First-principles data

Q: What does PET-OMat-S (machine-learned potential) give for Mn3Fe6Ni4Pt2 in P-1, No. 2 (remark: without LO-TO splitting)?
A: The top zone-centre optical mode is 256 cm-1.

Task: estimate the MACE-MPA-0 (machine-learned potential) result for Hf5CN4 in R-3m, No. 166 (remark: without LO-TO splitting).
Answer: top zone-centre optical mode 501 cm-1

Q: What does r2SCAN+rVV10 give for C12H4I4O2S4 in P-1 (remark: without LO-TO splitting)?
A: The top zone-centre optical mode is 3216 cm-1.

Task: estimate the PET-OMat-S+D3(BJ) (machine-learned potential) result for C8H8Br4 in P21/c, No. 14 (at 2 GPa) (remark: without LO-TO splitting).
Answer: top zone-centre optical mode 3056 cm-1

Q: What does PET-OMat-S (machine-learned potential) give for W3Se4 in P63/m, No. 176 (remark: without LO-TO splitting)?
A: The top zone-centre optical mode is 241 cm-1.

Q: What does SevenNet-l3i5 (machine-learned potential) give for LiNaPb2Cl6 in R3, No. 146 (remark: without LO-TO splitting)?
A: The top zone-centre optical mode is 214 cm-1.

Q: What does GGA-PBEsol give for CuAl in Pm-3m, No. 221 (on the lattice of NiAl) (remark: without LO-TO splitting)?
A: The top zone-centre optical mode is 309 cm-1.

Task: estimate the r2SCAN+D3(BJ) result for GeH3Cl in Cmc21 (at 2 GPa) (remark: without LO-TO splitting).
Answer: top zone-centre optical mode 2267 cm-1

Task: estimate the PET-MAD-S 1.6 (machine-learned potential) result for ScTiPbN in P-3m1, No. 164 (remark: without LO-TO splitting).
Answer: top zone-centre optical mode 474 cm-1

Q: What does PET-OMAD-S+D3(BJ) (machine-learned potential) give for BeCu2GeTe4 in I-4 (remark: without LO-TO splitting)?
A: The top zone-centre optical mode is 478 cm-1.

Task: estimate the MACE-MPA-0 (machine-learned potential) result for PbNbO3 in Pm-3m, No. 221 (remark: without LO-TO splitting).
Answer: top zone-centre optical mode 409 cm-1

Q: What does GGA-PBEsol give for Zr4N2O5 in I4cm, No. 108 (-1% biaxial strain in the (110) plane) (remark: without LO-TO splitting)?
A: The top zone-centre optical mode is 767 cm-1.